Calculated properties

* amorphous In-Ga-Zn oxide (In:Ga:Zn = 1:4:1), Ga atom (neighbours O at 1.85, 1.86, 1.86 and 1.89 Å; nearest metal Ga at 3.17 Å; 4.64 Å from the defect) at an O vacancy holding one H (charge 0; as H on metal; the missing O was bonded to 3 Ga; nearest metals Ga at 1.8 Å, Ga at 2.1 Å, Ga at 2.3 Å, Zn at 2.8 Å and Ga at 3.1 Å): r²SCAN (remark: a learned potential made the glass; this form is never the stable one in HSE06) net s spin on the atom (in its PAW sphere) 0.007 electrons, net p spin on the atom (in its PAW sphere) 0.005 electrons, net d spin on the atom (in its PAW sphere) 0.001 electrons
* an As dangling bond (backed by one As, one Ga and one In) near the interface of Al2O3 on As-terminated In0.5Ga0.5As(001), 1.4 Å into the In0.5Ga0.5As from interface 2, the lower As-terminated (001) face of In0.5Ga0.5As against Al2O3, total charge 0, reaction: among the atoms of As-H + HF, a step that breaks As-H, As-H and Al-F and forms As-F and H-H: RPBE (remark: one path at one site in one model; the end is hardly a minimum; not checked against measurements) energy of the final state relative to the neutral passivated site alone and HF in the gas 0.85 eV
* SiO2 layer on Si(001) (model no. 2), Si dangling bond (backed by three Si, a model of the Pb1 centre) near the interface, 1.1 Å into the Si from interface 2, total charge 0, reaction: Si• + HF → Si-F + H: LC-ωPBE (remark: one path at one site in one model; the released atom ends up bonded, not free; an end point may not be fully relaxed; not checked against measurements) energy of the initial state relative to the neutral dangling bond alone and HF in the gas 0.05 eV, energy of the transition state relative to the neutral dangling bond alone and HF in the gas 1.58 eV
* V_N–H pair near the Si3N4/Al0.25Ga0.75N heterointerface on the polar faces, within Al0.25Ga0.75N at 1.4 Å from interface 1, formed by Si3N4 and the metal-polar (0001) surface of Al0.25Ga0.75N: HSE (remark: one site in one model; the passivant doesn't stay bonded at the defect; its depth differs with its charge; not checked against measurements) passivation reaction energy (negative if exothermic) exchanging atoms with H2 molecules (Fermi level at mid-gap of Al0.25Ga0.75N) -0.53 eV
* In0.5Ga0.5As(110) (clean surface), surface As atom (bonded to 2 Ga and In, and to O of the adsorbate; 0.6 Å below the adsorbate-free surface's top heavy atom) beside intact adsorbed O3, adsorption density 0.69 nm⁻²: r2SCAN on r2SCAN+rVV10 geometries (remark: the alloy is an ordered stand-in; at best metastable, as a reacted form is lower) Bader charge of As (ground state) 0.01 e, Bader charge of As (with the core hole, counting its charge) -0.09 e
* hydroxylated bixbyite In2O3(111), with 3.4 bridging OH per nm², reaction O-InCl2* + H2O → O-InCl(OH)* + HCl (co-reactant's ligand exchange; following O-H* + InCl3 → O-InCl2* + HCl; the grafted In is bonded to one O and one OH of the surface), 1.78 nm² cell: r2SCAN+rVV10 (remark: not checked against measurements) adsorption energy before reaction (negative if bound) -1.17 eV, reaction energy (from the separated reactants to the separated products) 0.88 eV, reaction energy (from the separated reactants to the adsorbed products, before desorption) 0.57 eV, desorption energy of the gaseous product 0.31 eV
* Nb4N3 in I4/mmm, dissolved Pd, rich limits set by the pure elements or spontaneous vacancies, ignoring other compounds: r²SCAN (remark: not checked against measurements) equilibrium activation energy of diffusion as an interstitial, from its most stable site (Nb-rich) 4.84 eV, equilibrium activation energy of diffusion as an interstitial, from its most stable site (N-rich) 6.47 eV
* COOH adsorbed on Ir(111) precovered with 2.5 Me-amd per nm², 1.61 nm² cell, Me-amd: N,N'-dimethylacetamidinate: optB88-vdW//rev-vdW-DF2 (remark: the same calculation in rev-vdW-DF2 missed its lab check on clean surfaces; the clean surface's cell may differ in width) change in adsorption energy from the clean surface (positive if weaker) -0.03 eV
* amorphous 1:3:2 indium-gallium-zinc oxide, Ga atom (bonded to 4 O at 1.90 to 1.99 Å), pristine, quenched model 6: HSE06 on r2SCAN geometries (remark: such values missed their lab check; a learned potential made the glass) quadrupole coupling C_Q of ⁷¹Ga 23.3 MHz
* Sb_4/H:Si(100)-(2×1), each dimer atom singly H-capped, most favorable adsorption geometry found, cluster unreacted with the surface: GGA-PBEsol (remark: the same calculation in r2SCAN+rVV10 missed its lab check; a much lower form may have been missed; the flat form isn't level) binding energy per atom against free atoms (positive if bound) 2.66 eV
* a-SiO2/a-InGaZnO4 stack (model 2), Ga atom (bonded to 4 O at 1.80 to 1.89 Å; 3.4 Å from the defect's centre; 3.4 Å into the amorphous InGaZnO4 from the interface) at an O vacancy with added F (charge +1; 4.0 Å into the amorphous InGaZnO4 from the interface) in a stack: r2SCAN ΔSCF on HSE06 geometries (remark: atoms' shifts narrowly missed their lab check; one small model of the interface; includes a wider rearrangement of the stack; atoms move off their sites) core-level Ga 2p binding-energy shift (relative to the mean line inside the amorphous InGaZnO4 without the defect) 0.15 eV
* amorphous 1:2:1 indium-gallium-zinc oxide, Zn atom (neighbours O at 2.03, 2.10, 2.11 and 2.13 Å; H at 1.61 Å; nearest metal Zn at 3.09 Å; 1.61 Å from the defect) at an O vacancy holding one H (charge -1; as H on metal; the missing O was bonded to 2 Ga and 1 Zn; nearest metals Ga at 1.4 Å, Ga at 2.1 Å, Zn at 2.6 Å, Ga at 2.9 Å and Ga at 3.1 Å): HSE06 ΔSCF on r2SCAN geometries (remark: not checked against measurements; a learned potential made the glass; it may ionize in a larger cell; metals trap two of the electrons, and in HSE06 such forms are almost never as stable as charge +1; without the cell's charged background, about 0.2 eV higher per unit of positive charge) core-level Zn 2p binding-energy shift (relative to its element's mean in the defect-free film) -0.48 eV
* S in place of one Si atom 2.6 Å below the Si/Ti-terminated Ti5Si3(0001) surface: r2SCAN+rVV10 on rescaled rev-vdW-DF2 geometries (remark: the same calculation in rev-vdW-DF2 missed its lab check on pure metals; the slab may have a lower magnetic state) substitution energy (S taken from gaseous H2S minus H2, Si returned to solid Si) -0.74 eV
* P42/nmc tetragonal Hf0.5Zr0.5O2 containing 3.12% silicon and 3.12% cerium on the metal sites, fully relaxed, single Hf15Zr15SiCeO64 SQS: r2SCAN+rVV10 (remark: not checked against measurements; the tetragonal cell is distorted, and is tetragonal only on average) Hill bulk modulus 204 GPa, Hill shear modulus 50 GPa
* amorphous 4:1:1 indium-gallium-zinc oxide, In atom (bonded to 6 O; 3.69 Å from the defect) at an O vacancy holding one H (charge +1; as H on metal; the missing O was bonded to 3 In; nearest metals In at 2.1 Å, In at 2.2 Å, In at 2.9 Å, In at 3.7 Å and In at 3.7 Å): HSE06 on r2SCAN geometries (remark: such values missed their lab check, which had only other elements; a learned potential made the glass) quadrupole coupling C_Q of ¹¹⁵In 325 MHz
* Cl substituting for Al at the coincidence interface of NiAl(110) with N-terminated wurtzite AlN(000-1), interfacial solute density of one atom per 0.93 nm², 8:11 surface cells in coincidence at 12.4°, AlN side strained by 3.7% and -2.7%: GGA-PBEsol (remark: not checked against measurements; an idealized interface, with no sites tried inside the AlN; the solute relaxes over 1 Å off that site) segregation energy from a substitutional site in bulk NiAl (negative if bound) (most stable site) -2.96 eV
* CNH2* → CNH* + H* on Pt(111): optB88-vdW//rev-vdW-DF2 (remark: not checked against measurements) reaction energy (each species adsorbed separately) 0.65 eV
* alpha-aluminium oxide, H_{i}-Y_{Al} pair, charge 0, spin 1/2, about C1 symmetry, nucleus: O with 3 Al at 1.87 to 1.94 Å, 1 H at 2.03 Å and 1 Y at 2.29 Å, 2.03 Å from the atom with the most spin: r2SCAN on HSE06 geometries (remark: this charge is never the stable one) quadrupole coupling eQVzz/h of ¹⁷O 2.81 MHz, net spin on the atom (in its Voronoi cell) 0.067 electrons
* amorphous In-Ga-Zn oxide (In:Ga:Zn = 10:1:1), O atom (neighbours Zn at 1.88 Å (which has 3 O), In at 2.18 Å (5 O), In at 2.29 Å (6 O), In at 2.36 Å (6 O); 2.85 Å from the defect) at an O vacancy (charge +2; the missing O was bonded to 2 In and 1 Zn; nearest metals In at 2.4 Å, Zn at 2.5 Å, In at 2.6 Å, In at 3.3 Å and In at 3.6 Å): LAK on r2SCAN geometries (remark: such values missed their lab check; a learned potential made the glass; the structure isn't a minimum in HSE06; includes a lasting rearrangement of the glass; the sign means little, as η is near 1) quadrupole coupling C_Q of ¹⁷O 1.48 MHz, field-gradient asymmetry η 0.92
* Cl elimination from adsorbed SiH3Cl to adsorbed SiH3 on Si-terminated NiSi2(111) already carrying 9.5 Cl/nm², 1.15 nm² of surface per periodic cell: r2SCAN+rVV10//rev-vdW-DF2 (remark: the same calculation in rev-vdW-DF2 missed its lab check on clean surfaces' barriers; the surface itself rearranges; the layer rearranges into a higher form than its reference, and a lower one may exist) activation barrier from the adsorbed reactant 3.34 eV, reverse activation barrier from the separately adsorbed products 2.02 eV, energy of the transition state relative to the gas-phase reactant 3.09 eV
* GaAs (F-43m) with Ca replacing 3.12% of the Ga atoms (6.9×10²⁰ cm⁻³), neutral dopants on a regular lattice, r2SCAN cell of the dopant-free crystal, SOC off: HSE06 on r2SCAN geometries (remark: this method missed its lab check) calculated change in the band gap (undoped host with as many holes in jellium) -0.017 eV, rise of the absorption edge (undoped host with as many holes in jellium) 0.424 eV, optical effective mass (undoped host with as many holes in jellium) 0.401 m_e, unscreened plasma energy (undoped host with as many holes in jellium) 1.54 eV
* macedonite (lead titanium oxide), Pd_{Ti}: HSE (remark: less sure for a partly filled d or f shell; a charge may not be stable; the host's gap is unsure) transition level above valence band (-2/-3) 2.07 eV, transition level below conduction band (-2/-3) 1.05 eV, transition level above valence band (-3/-4) 2.26 eV, transition level below conduction band (-3/-4) 0.86 eV
* In3AlAs4 in P-43m, No. 215, Ag_{Al}, ordered alloy: r2SCAN+rVV10 distance from the Ag atom to its nearest neighbour, As (charge -1) 2.54 Å, displacement of the Ag atom from the lattice site (charge -1) 0.01 Å, distance from the Ag atom to its nearest neighbour, As (charge -2) 2.54 Å, displacement of the Ag atom from the lattice site (charge -2) 0.02 Å
* Cl-substituted 2H-WSe2 (P63/mmc, 1.56% of Se replaced, N_Cl = 5.0×10²⁰ cm⁻³), layered bulk, neutral dopants in a periodic supercell, undoped r2SCAN+rVV10 lattice parameters, without SOC: LAK on r2SCAN+rVV10 geometries (remark: not checked against measurements; one dopant per cell can't show mixed charge states) number of free electrons per dopant 1